{"compound": "Ba₂ErRuO₆", "space_group": "Fm-3m", "system": "(210) facet", "method": "DFT-r2SCAN", "surface energy σ [J/m^2]": 1.39}